{"compound": "orthorhombic Mg₃Rh₅", "space_group": "Cmmm", "method": "r2SCAN meta-GGA", "minimum Mg–Rh interatomic distance [Å]": 2.63, "shortest Rh–Rh bond length [Å]": 2.65}
{"compound": "ScHfPt4In2", "space_group": "P-6m2", "method": "r2SCAN meta-GGA", "lightness (L*)": 68, "color coordinate a*": 4, "yellowness (b*)": -6, "CIE 1976 a,b chroma": 8}
{"compound": "ThCr2Si2-type Co₂S₂Tl", "space_group": "I4/mmm", "method": "r2SCAN meta-GGA", "unscreened Drude ħω_p [eV]": 2.20, "minimum unscreened plasma energy over polarizations [eV]": 0.32, "lowest volume plasmon energy E_p [eV]": 0.67, "width Δ(ħω) of the transparency band above the plasmon [eV]": 0.02, "solar absorptance at zero transmittance [%]": 65, "daylight transmittance of a 10 nm film [%]": 33}
{"compound": "cubic IrNdSi", "space_group": "P2₁3", "method": "r2SCAN meta-GGA", "Nd-5d N(E_F) per eV per Nd atom": 0.31, "Ir-5d N(E_F) per eV per Ir atom": 0.21, "Si-3p N(E_F) per eV per Si atom": 0.18}
{"compound": "rhombohedral Ag₂BaCa₂In₂", "space_group": "R3̄m", "method": "r2SCAN meta-GGA", "spectral width of the indefinite-permittivity range [eV]": 0.00, "average imaginary part of the interband relative permittivity (800–2500 nm)": 21}
{"compound": "cubic CdF₆NiRb₂", "space_group": "Fm3̄m", "method": "HSE06 hybrid DFT", "largest sphere-integrated Ni moment magnitude [μB]": 1.76}
{"compound": "CaCo2Si4O12", "space_group": "C2", "method": "r2SCAN+U", "dE_g/dP [meV/GPa]": 3.0, "theoretical band gap volume deformation potential [eV]": -0.36, "theoretical dE_g^dir/d ln V [eV]": -0.36, "logarithmic derivative of the magnetic moment with respect to volume": 0.05, "bulk modulus under hydrostatic loading [GPa]": 120}
{"compound": "monoclinic Ac₂PuS₆Tl₃", "space_group": "C2/m", "method": "r2SCAN+rVV10 shifted to the HSE06 gap", "static refractive index n(0)": 2.31, "optical dielectric constant": 5.35, "refractive index at 589 nm": 2.40, "zero-frequency electronic birefringence Δn(0)": 0.027, "double refraction for 589 nm light": 0.035, "Abbe's number": 21}
{"compound": "ErNiB4", "space_group": "Pbam", "method": "r2SCAN meta-GGA", "optical dielectric constant (real part, 633 nm)": 3.1, "dielectric loss factor ε″ at 633 nm wavelength": 12}
{"compound": "hexagonal AuC₂Nb₄Si", "space_group": "P6̄m2", "method": "r2SCAN meta-GGA", "plasma frequency ω_p [eV]": 3.30, "r.m.s. Fermi speed [×10⁵ m/s]": 3.65, "bulk resistivity × electron mean free path [×10⁻¹⁶ Ω m²]": 18.4, "minimum plasma frequency [eV]": 2.74, "max. plasma freq. [eV]": 3.54, "resistivity–mean free path product along the best axis [×10⁻¹⁶ Ω m²]": 16.1}
{"compound": "orthorhombic Pd₃Pt₄Sn", "space_group": "Pmma", "method": "r2SCAN meta-GGA", "lightness (L*)": 84, "color coordinate a*": 0.00, "yellowness (b*)": 6, "CIE 1976 a,b chroma": 6}
{"compound": "orthorhombic CrNiPt₃", "space_group": "Cmcm", "method": "r2SCAN meta-GGA", "44 component of the elastic stiffness tensor in Voigt notation [GPa]": 119, "55 component of the elastic stiffness tensor in Voigt notation [GPa]": 151, "66 component of the elastic stiffness tensor in Voigt notation [GPa]": 118}
{"compound": "orthorhombic cesium chromium triiodide (CsCrI₃)", "space_group": "Pbcn", "method": "r2SCAN+U+rVV10", "11 component of the elastic stiffness tensor in Voigt notation [GPa]": 28.5, "12 component of the elastic stiffness tensor in Voigt notation [GPa]": 10.9, "13 component of the elastic stiffness tensor in Voigt notation [GPa]": 6.5, "22 component of the elastic stiffness tensor in Voigt notation [GPa]": 30.7, "23 component of the elastic stiffness tensor in Voigt notation [GPa]": 6.8, "33 component of the elastic stiffness tensor in Voigt notation [GPa]": 27.8}
{"compound": "triclinic GeK₂Se₃", "space_group": "P1̄", "method": "r2SCAN+rVV10", "dE_g/dP [meV/GPa]": -2.8, "theoretical band gap volume deformation potential [eV]": 0.05, "theoretical dE_g^dir/d ln V [eV]": -0.34, "bulk modulus under hydrostatic loading [GPa]": 17.7}
{"compound": "Sc3AuN", "space_group": "C2/c", "method": "r2SCAN meta-GGA", "lightness (L*)": 68, "color coordinate a*": 0.00, "yellowness (b*)": 0.00, "CIE 1976 a,b chroma": 0.00}
{"compound": "BaAg2SiTe2S2", "space_group": "C2", "method": "r2SCAN+rVV10", "convex hull distance ΔE_hull [meV/atom]": 88, "atomisation energy per atom [eV per atom]": 3.87, "mass density [g/cm3]": 5.35, "E_form (SOC) [eV per atom]": -0.801}
{"compound": "tetragonal CaCl₂F₂Sr", "space_group": "P4/nmm", "method": "r2SCAN meta-GGA", "theoretical VBM–CBM gap [eV]": 6.09}
{"compound": "monoclinic ClI₃Tc", "space_group": "C2/m", "method": "r2SCAN+rVV10", "mean Bader atomic volume of technetium [Å3]": 15.3, "mean Bader atomic volume of iodine [Å3]": 39.1, "mean Bader atomic volume of chlorine [Å3]": 29.5}
{"compound": "Sr3WO6", "space_group": "R-3", "method": "r2SCAN meta-GGA", "K/μ": 2.67, "speed of sound (longitudinal) [km/s]": 5.24, "transverse sound velocity [km/s]": 2.62, "average speed of sound [km/s]": 2.93, "Debye temperature T_D [K]": 347, "minimum lattice thermal conductivity [W/m-K]": 0.92}
{"compound": "rhombohedral HISU", "space_group": "R3m", "method": "r2SCAN+rVV10", "saturation magnetisation μ_0M_s [T]": 0.25}
{"compound": "rhombohedral Bi₂Li₄Sr", "space_group": "R3̄m", "method": "r2SCAN meta-GGA", "r2SCAN band gap without spin-orbit coupling [eV]": 0.91}
{"compound": "TlCuSe2", "space_group": "I-42d", "method": "r2SCAN meta-GGA", "reflection dip wavelength λ_dip [nm]": 400, "reflectance at the dip minimum [%]": 16}
{"compound": "TiS5", "space_group": "Cmcm", "method": "r2SCAN+rVV10", "mass density [g/cm3]": 2.84}
{"compound": "rhombohedral Hg₂I₆KLi", "space_group": "R3̄", "method": "r2SCAN+rVV10", "volume per atom [A^3/atom]": 39.8}